First-principles data

Calculations on AlGa5In2P8 (P3m1) with DFT-PBEsol yield an elastic constant C13 of 38.05 GPa, an elastic constant C33 of 173.1 GPa, an elastic constant C44 of 35.16 GPa, a Poisson's ratio (Hill average) of 0.266, a Vickers hardness (empirical estimate) of 6.617 GPa and a longitudinal speed of sound in a polycrystal of 5.764 km/s.